DFT-r2SCAN gives Na<sub>2</sub>Pd<sub>3</sub>Sn<sub>5</sub> (Pnma) a total magnetic moment per atom of 0.00 μB per atom.

DFT-r2SCAN gives Ti<sub>2</sub>AlSi<sub>3</sub> (Amm2) a total magnetic moment per atom of 0.00 μB per atom.

r2SCAN+rVV10 predicts that SmSnBi (Cmcm) (remark: 4f moments left out) has a total magnetic moment per atom of 0.00 μB per atom.

DFT-r2SCAN gives Hg<sub>4</sub>ZnS<sub>5</sub> (R3m) a total magnetic moment per atom of 0.00 μB per atom.

DFT-r2SCAN gives gamma′-TiCo<sub>3</sub> a total magnetic moment per atom of 0.71 μB per atom.

r2SCAN+U predicts that CuTiO<sub>3</sub> (P-1) has a total magnetic moment per atom of 0.00 μB per atom.

HSE06+D3 predicts that Nd<sub>3</sub>GaO<sub>6</sub> (Cmc2<sub>1</sub>) (remark: 4f moments left out) has a total magnetic moment per atom of 0.00 μB per atom.

r2SCAN+U predicts that Ba<sub>2</sub>La<sub>4</sub>CuPtO<sub>10</sub> (Cmmm) (remark: the magnetic order is undecided) has a total magnetic moment per atom of 0.06 μB per atom.

DFT-r2SCAN gives orthorhombic LaLuO<sub>3</sub> a total magnetic moment per atom of 0.00 μB per atom.

r2SCAN+rVV10 gives GeSb<sub>2</sub>Se<sub>4</sub> (R3m) a total magnetic moment per atom of 0.00 μB per atom.

r2SCAN+rVV10 predicts that NbIBr<sub>2</sub>Cl (Immm) has a total magnetic moment per atom of 0.00 μB per atom.

r2SCAN+rVV10 predicts that MgSb3O6 (R-3) has a total magnetic moment per atom of 0.00 μB per atom.

vdW-DF3-opt2 gives GaSbS<sub>4</sub> (P2/m) a total magnetic moment per atom of 0.00 μB per atom.

DFT-r2SCAN predicts that Cd3PCl3 (Pm) has a total magnetic moment per atom of 0.00 μB per atom.

r2SCAN+rVV10 predicts that Ag2HgGeTeSe3 (P1) has a total magnetic moment per atom of 0.00 μB per atom.

DFT-HSE06 predicts that PbY<sub>2</sub>Te<sub>4</sub> (Pnma) has a total magnetic moment per atom of 0.00 μB per atom.

r2SCAN+rVV10 gives La<sub>3</sub>NiCl<sub>3</sub> (Pm-3m) a total magnetic moment per atom of 0.00 μB per atom.

DFT (LDA) gives ε-FeSi (P2<sub>1</sub>3) a total magnetic moment per atom of 0.00 μB per atom. In experiments on FeSi (phase not stated), the saturation moment per atom is 0.1 μB (5 K, disordered alloy, per Fe atom, magnetisation measurements).

DFT-r2SCAN gives Ba2LaBiO6 (C2/m) a total magnetic moment per atom of 0.00 μB per atom.

r2SCAN+rVV10 predicts that AsTeSe3 (P21/m) has a total magnetic moment per atom of 0.00 μB per atom.

r2SCANh gives alpha-Ga2O3 (R-3c) a total magnetic moment per atom of 0.00 μB per atom.

DFT-r2SCAN predicts that PtCu<sub>7</sub> (Fm-3m) has a total magnetic moment per atom of 0.00 μB per atom.

DFT-PBEsol predicts that enargite-type Cu<sub>3</sub>PS<sub>4</sub> has a total magnetic moment per atom of 0.00 μB per atom.

DFT-r2SCAN predicts that W3TeO12 (P1) has a total magnetic moment per atom of 0.00 μB per atom.